DFT results

When a Zr atom (in C2H7NOZr; bonded to O and N, and to 3 O of the surface) of the adsorbed product of the step (O)2Zr(NMe2)2* + H2O → (O)2Zr(NMe2)(OH)* + HNMe2 (earlier: Zr(NMe2)4 binds at O-H and loses NMe2 as HNMe2, then the grafted group loses NMe2 as HNMe2 to another O-H) on hydroxylated m-ZrO₂(-111) slab with 4.5 bridge-bonded OH per nm² of surface (coverage 0.75 per nm²) is calculated with PBEsol ΔSCF on r2SCAN+rVV10 geometries (remark: its lab check passed, but had no case like this; the product may have lower forms; less sure for a transition metal in a compound), the binding energy offset of the zirconium 3d5/2 photoemission peak from the substrate's own peak is -0.31 eV.